First-principles data

At the DFT-PBEsol level, the polar o-phase of ZrO2 (Pca2_1) with Si substituting 3.12% of the cations and 1.56% of the O sites left vacant without charge compensation (zero external stress, one Zr31SiO63 SQS supercell, one domain, index 1 for the long axis and 3 for the polar axis, pointing along P relative to fluorite) (remark: not checked against measurements) shows a piezoelectric coefficient e33 of -1.70 C/m², a piezoelectric coefficient e31 of -1.36 C/m², a piezoelectric coefficient e32 of -1.51 C/m², a piezoelectric coefficient e15 of -0.25 C/m² and a piezoelectric coefficient e24 of 0.95 C/m².
At the DFT (LDA) level, In/La co-substituted wurtzite AlN with cation-site fractions of 8.33% In and 8.33% La (zero stress, single Al40In4La4N48 SQS, monodomain state) (remark: not checked against measurements) shows a piezoelectric coefficient e33 of 1.60 C/m², a piezoelectric coefficient e31 of -0.64 C/m², a piezoelectric coefficient e15 of -0.52 C/m² and an effective e31 of a clamped film of -1.20 C/m².
At the hybrid DFT (HSE06) level, aluminum-substituted HfO2 in the ferroelectric o-phase (Pca21) with a cation doping level of 6.25%, a compensating vacancy concentration of 1.56% of O sites and sequential dopant filling of adjacent (001) cation layers (stress-free Hf30Al2O63 cell, monodomain, 1 = long axis, 3 = polarization direction with fluorite as the nonpolar reference) (remark: not checked against measurements) shows a piezoelectric coefficient e33 of -1.50 C/m², a piezoelectric coefficient e31 of -2.50 C/m², a piezoelectric coefficient e32 of -1.43 C/m², a piezoelectric coefficient e15 of -0.46 C/m² and a piezoelectric coefficient e24 of 0.47 C/m².
At the DFT (LDA) level, Ce-substituted Pca2₁ HfO2, 6.25% of cation sites ((111) film with εxx = εyy = +1% in the film plane, one quasirandom Hf30Ce2O64 supercell, monodomain, index 1 for the long axis, index 3 for the polarization direction relative to fluorite) (remark: not checked against measurements) shows a piezoelectric coefficient e33 of -1.41 C/m², a piezoelectric coefficient e31 of -1.43 C/m², a piezoelectric coefficient e32 of -1.36 C/m², a piezoelectric coefficient e15 of -0.17 C/m² and a piezoelectric coefficient e24 of 0.72 C/m².
According to DFT-PBEsol, polar orthorhombic ZrO2 (space group Pca2_1) with 6.25% of the cations replaced by Y and 6.25% by Nb (zero external stress, one Zr28Y2Nb2O64 SQS supercell, one domain, index 1 for the long axis and 3 for the polar axis, pointing along P relative to fluorite) (remark: not checked against measurements) has a piezoelectric coefficient e33 of -1.61 C/m², a piezoelectric coefficient e31 of -1.73 C/m², a piezoelectric coefficient e32 of -1.83 C/m², a piezoelectric coefficient e15 of -0.27 C/m² and a piezoelectric coefficient e24 of 0.83 C/m².
According to hybrid DFT (HSE06), Sc-doped wurtzite AlN with Sc on 45.8% of cation sites (zero stress, single Al26Sc22N48 SQS, monodomain state) (remark: functionals disagree widely) has a piezoelectric coefficient e33 of 3.30 C/m².
At the DFT-PBEsol level, polar orthorhombic (Pca21) HfO2 ((111) film at 0% biaxial strain, single domain, axis 1 the long one and 3 along the polarization as counted from fluorite) (remark: not checked against measurements) shows a piezoelectric coefficient e33 of -1.34 C/m², a piezoelectric coefficient e31 of -1.53 C/m², a piezoelectric coefficient e32 of -1.40 C/m², a piezoelectric coefficient e15 of -0.23 C/m² and a piezoelectric coefficient e24 of 0.68 C/m².
At the DFT (LDA) level, Hf0.5Zr0.5O2:Sb (Pca2₁, 12.5% cation-site substitution, 3.12% of O sites vacant for charge balance) (zero external stress, one Hf14Zr14Sb4O62 SQS supercell, one domain, index 1 for the long axis and 3 for the polar axis, pointing along P relative to fluorite) (remark: not checked against measurements; functionals disagree widely) shows a piezoelectric coefficient e33 of -1.60 C/m².
According to DFT (LDA), wurtzite-type AlN containing Zr at 6.25% of cation sites and charge-balancing cation vacancies at 2.08% of cation sites ((0001)-oriented film at -2% biaxial strain, single Al44Zr3N48 special quasirandom structure, monodomain) (remark: not checked against measurements) has a piezoelectric coefficient e33 of 2.18 C/m², a piezoelectric coefficient e31 of -0.83 C/m², a piezoelectric coefficient e15 of -0.48 C/m² and an effective e31 of a clamped film of -1.61 C/m².
According to DFT (r2SCAN), polar orthorhombic Hf0.5Zr0.5O2 (space group Pca2_1) with 12.5% of the cations replaced by In and 12.5% by Ta (zero external stress, one Hf12Zr12In4Ta4O64 SQS supercell, one domain, index 1 for the long axis and 3 for the polar axis, pointing along P relative to fluorite) (remark: not checked against measurements) has a piezoelectric coefficient e33 of -1.66 C/m², a piezoelectric coefficient e31 of -2.84 C/m², a piezoelectric coefficient e32 of -1.79 C/m², a piezoelectric coefficient e15 of -0.44 C/m² and a piezoelectric coefficient e24 of 0.60 C/m².
According to DFT (r2SCAN), Be-doped wurtzite ZnO with Be on 50% of cation sites (zero stress, single Zn24Be24O48 SQS, monodomain state) (remark: not checked against measurements; functionals disagree widely) has a piezoelectric coefficient e33 of 0.53 C/m².
At the r²SCAN+rVV10 level, wurtzite Al0.67Sc0.33N with Lu on 8.33% of the cation sites (stress-free, one quasi-random Al28Sc16Lu4N48 cell, single domain) (remark: not checked against measurements) shows a piezoelectric coefficient e33 of 2.66 C/m², a piezoelectric coefficient e31 of -0.75 C/m², a piezoelectric coefficient e15 of -0.24 C/m² and an effective e31 of a clamped film of -2.65 C/m².
According to DFT (LDA), Lu-doped wurtzite Al0.75Sc0.25N with Lu on 2.08% of cation sites (zero stress, single Al35Sc12LuN48 SQS, monodomain state) (remark: not checked against measurements) has a piezoelectric coefficient e33 of 2.48 C/m², a piezoelectric coefficient e31 of -0.77 C/m², a piezoelectric coefficient e15 of -0.30 C/m² and an effective e31 of a clamped film of -2.26 C/m².
At the DFT (r2SCAN) level, wurtzite AlN with Lu on 33.3% of the cation sites ((0001) film at 0% biaxial strain, one quasi-random Al32Lu16N48 cell, single domain) (remark: not checked against measurements) shows a piezoelectric coefficient e33 of 2.09 C/m², a piezoelectric coefficient e31 of -0.71 C/m², a piezoelectric coefficient e15 of -0.29 C/m² and an effective e31 of a clamped film of -1.85 C/m².
According to r²SCAN+rVV10, Gd-doped wurtzite GaN with Gd on 33.3% of cation sites ((0001)-oriented film at 0% biaxial strain, single Ga32Gd16N48 special quasirandom structure, monodomain) (remark: not checked against measurements) has a piezoelectric coefficient e33 of 1.59 C/m², a piezoelectric coefficient e31 of -0.68 C/m², a piezoelectric coefficient e15 of -0.39 C/m² and an effective e31 of a clamped film of -1.51 C/m².
According to hybrid DFT (HSE06), oxygen-doped wurtzite Ga0.75Sc0.25N (12.5% of the anion sites) with 4.17% compensating cation vacancies (zero stress, single Ga34Sc12N42O6 SQS, monodomain state) (remark: not checked against measurements) has a piezoelectric coefficient e33 of 1.39 C/m², a piezoelectric coefficient e31 of -0.40 C/m², a piezoelectric coefficient e15 of -0.22 C/m² and an effective e31 of a clamped film of -0.99 C/m².